Calculated properties

Task: estimate the r²SCAN+rVV10 result for Bi3Te2Se2 (C2/m).
Answer: shear modulus 10 GPa and Young's modulus 27 GPa

Task: estimate the r²SCAN+U result for triclinic AsCa16Cr15O48 (P-1).
Answer: shear modulus 107 GPa and Young's modulus 271 GPa

Q: What does r²SCAN give for hexagonal Ag4EuGa (P-6m2)?
A: The shear modulus is 25 GPa and the Young's modulus is 68 GPa.

Q: What does r²SCAN give for orthorhombic P4Pd4Sr3 (Immm)?
A: The shear modulus is 41 GPa and the Young's modulus is 108 GPa.

Task: estimate the r²SCAN+rVV10 result for monoclinic Rb2Se5Ti2 (C2/c).
Answer: shear modulus 16 GPa and Young's modulus 40 GPa

Task: estimate the r²SCAN result for orthorhombic BaCu2Ga3 (Cmcm).
Answer: shear modulus 48 GPa and Young's modulus 120 GPa

Task: estimate the r²SCAN+rVV10 result for Hf2Hg (I4/mmm).
Answer: shear modulus 57 GPa and Young's modulus 150 GPa

Q: What does r²SCAN give for triclinic O9Se3Sm2 (P-1)?
A: The shear modulus is 26 GPa and the Young's modulus is 65 GPa.

Task: estimate the r²SCAN+D4 result for rhombohedral AlGeSe3 (R-3).
Answer: shear modulus 21 GPa and Young's modulus 53 GPa

Q: What does r²SCAN give for anti-Th3P4-type Bi3La4?
A: The shear modulus is 27 GPa and the Young's modulus is 69 GPa.

Q: What does r²SCAN give for tetragonal HfMg2Zr2 (I4/mmm)?
A: The shear modulus is 40 GPa and the Young's modulus is 100 GPa.

Q: What does r²SCAN give for Heusler GaNi2Ti (Fm-3m)?
A: The shear modulus is 56 GPa and the Young's modulus is 153 GPa.

Q: What does r²SCAN give for hexagonal N2TaW (P-6m2)?
A: The shear modulus is 209 GPa and the Young's modulus is 529 GPa.

Q: What does r²SCAN+rVV10 give for monoclinic HfN3Sc2 (C2/m)?
A: The shear modulus is 186 GPa and the Young's modulus is 443 GPa.

Task: estimate the r²SCAN result for MgAu2In2 (Pmmn).
Answer: shear modulus 28 GPa and Young's modulus 74 GPa

Task: estimate the r²SCAN result for MgBeSn2P4 (I-4).
Answer: shear modulus 39 GPa and Young's modulus 99 GPa

Task: estimate the r²SCAN result for Mo4Ni2C (Fd-3m).
Answer: shear modulus 134 GPa and Young's modulus 348 GPa

Q: What does r²SCAN+rVV10 give for hexagonal TeZn (P63mc)?
A: The shear modulus is 25 GPa and the Young's modulus is 65 GPa.
When TeZn (F-43m) is measured, the shear modulus is 23.5 GPa and the Young's modulus is 61.1 GPa.

Task: estimate the r²SCAN result for theta-Ni2Si (P63/mmc).
Answer: shear modulus 68 GPa and Young's modulus 186 GPa
In the lab, Ni2Si (Pnma) shows a Young's modulus of 160.88 GPa.

Task: estimate the r²SCAN result for tetragonal AgCa8O32Sr23 (P4/mmm).
Answer: shear modulus 55 GPa and Young's modulus 140 GPa

Task: estimate the r²SCAN result for monoclinic Li24Nb7O32Tc (Cm).
Answer: shear modulus 64 GPa and Young's modulus 160 GPa

Q: What does r²SCAN give for L12 GeMn3 (Pm-3m)?
A: The shear modulus is 67 GPa and the Young's modulus is 160 GPa.

Q: What does r²SCAN give for monoclinic GeS3Sc6 (P21/m)?
A: The shear modulus is 45 GPa and the Young's modulus is 115 GPa.

Q: What does r²SCAN give for monoclinic Al3Sr2Zn (Cm)?
A: The shear modulus is 34 GPa and the Young's modulus is 83 GPa.